Simulation summary

MgHf<sub>2</sub>N in C2/m, #12 by PET-OMat-S (machine-learned potential) => isotropic shear modulus μ (Hill approximation) 65.55 GPa, Hill-averaged Young's modulus 163.4 GPa, Hill-averaged Poisson ratio 0.247, longitudinal sound velocity v<sub>l</sub> (polycrystalline) 4.527 km s⁻¹, shear sound speed (polycrystalline) 2.625 km s⁻¹, Debye temperature (elastic) 335.7 K
AgCu<sub>2</sub>VSe<sub>4</sub> in P-42m, #111 by DFT-PBEsol => isotropic shear modulus μ (Hill approximation) 17.59 GPa, Hill-averaged Young's modulus 45.18 GPa, elastic stiffness constant C<sub>11</sub> 72.42 GPa, elastic stiffness constant C<sub>12</sub> 18.63 GPa, elastic stiffness constant C<sub>13</sub> 17.30 GPa
Sr<sub>4</sub>CuAuSb<sub>2</sub> in P4/mmm, #123, lattice fixed to that of Sr<sub>4</sub>CuAuBi<sub>2</sub> by DFT-PBEsol => isotropic shear modulus μ (Hill approximation) 22.39 GPa, Hill-averaged Young's modulus 55.26 GPa, elastic stiffness constant C<sub>11</sub> 63.34 GPa, elastic stiffness constant C<sub>12</sub> 26.48 GPa, elastic stiffness constant C<sub>13</sub> 14.53 GPa
Hf<sub>4</sub>FeCuP<sub>2</sub> in Pm, #6 by PET-OMat-S (machine-learned potential) => isotropic shear modulus μ (Hill approximation) 75.70 GPa, Hill-averaged Young's modulus 195.4 GPa, Hill-averaged Poisson ratio 0.291, longitudinal sound velocity v<sub>l</sub> (polycrystalline) 4.769 km s⁻¹, shear sound speed (polycrystalline) 2.590 km s⁻¹, Debye temperature (elastic) 338.1 K
Zn<sub>2</sub>HfZrN<sub>4</sub> in P2/m, #10 by DFT-PBEsol => isotropic shear modulus μ (Hill approximation) 50.85 GPa, Hill-averaged Young's modulus 141.0 GPa, Hill-averaged Poisson ratio 0.386, longitudinal sound velocity v<sub>l</sub> (polycrystalline) 5.655 km s⁻¹, shear sound speed (polycrystalline) 2.434 km s⁻¹
SbGaO<sub>3</sub> in Pnma, #62 by PET-OMat-S (machine-learned potential) => isotropic shear modulus μ (Hill approximation) 65.04 GPa, Hill-averaged Young's modulus 169.9 GPa, Hill-averaged Poisson ratio 0.306, longitudinal sound velocity v<sub>l</sub> (polycrystalline) 5.878 km s⁻¹, shear sound speed (polycrystalline) 3.108 km s⁻¹, Debye temperature (elastic) 454.2 K
La3Pt2Ge2 in Immm by PET-OMat-S (machine-learned potential) => isotropic shear modulus μ (Hill approximation) 17.89 GPa, Hill-averaged Young's modulus 49.44 GPa, Hill-averaged Poisson ratio 0.382, longitudinal sound velocity v<sub>l</sub> (polycrystalline) 3.253 km s⁻¹, shear sound speed (polycrystalline) 1.423 km s⁻¹, Debye temperature (elastic) 162.4 K
NiMnSb<sub>2</sub>O<sub>8</sub> in Cmmm, #65 by PET-OMat-S (machine-learned potential) => isotropic shear modulus μ (Hill approximation) 93.12 GPa, Hill-averaged Young's modulus 236.8 GPa, Hill-averaged Poisson ratio 0.272, longitudinal sound velocity v<sub>l</sub> (polycrystalline) 7.012 km s⁻¹, shear sound speed (polycrystalline) 3.926 km s⁻¹, Debye temperature (elastic) 583.0 K
AgNi<sub>2</sub>SbTe<sub>4</sub> in I-42m, #121 by SevenNet-l3i5 (machine-learned potential) => isotropic shear modulus μ (Hill approximation) 5.94 GPa, Hill-averaged Young's modulus 17.25 GPa, elastic stiffness constant C<sub>11</sub> 65.00 GPa, elastic stiffness constant C<sub>12</sub> 56.25 GPa, elastic stiffness constant C<sub>13</sub> 55.44 GPa, elastic stiffness constant C<sub>33</sub> 69.30 GPa
LaTlSeTe in P-6m2, #187, lattice fixed to that of YTlSeTe by DFT (r2SCAN) => isotropic shear modulus μ (Hill approximation) 21.37 GPa, Hill-averaged Young's modulus 56.09 GPa, elastic stiffness constant C<sub>11</sub> 70.61 GPa, elastic stiffness constant C<sub>12</sub> 36.91 GPa, elastic stiffness constant C<sub>13</sub> 38.33 GPa
AgSnBi<sub>2</sub>Te<sub>4</sub> in P2/m, #10 by PET-MAD-S 1.6 (machine-learned potential) => isotropic shear modulus μ (Hill approximation) 13.99 GPa, Hill-averaged Young's modulus 37.95 GPa, Hill-averaged Poisson ratio 0.356, longitudinal sound velocity v<sub>l</sub> (polycrystalline) 2.871 km s⁻¹, shear sound speed (polycrystalline) 1.357 km s⁻¹, Debye temperature (elastic) 143.9 K
CoRu<sub>2</sub>Pd in P4/mmm, #123 by MACE-MPA-0 (machine-learned potential) => isotropic shear modulus μ (Hill approximation) 123.5 GPa, Hill-averaged Young's modulus 319.6 GPa, elastic stiffness constant C<sub>11</sub> 442.8 GPa, elastic stiffness constant C<sub>12</sub> 142.3 GPa, elastic stiffness constant C<sub>13</sub> 201.3 GPa, elastic stiffness constant C<sub>33</sub> 351.3 GPa